Computed values

epsilon-CoSi / DFT (PBE) / formation energy -0.61 eV atom⁻¹ [experiment: formation enthalpy = -100 kJ/mol, or -0.52 eV/atom (298 K)]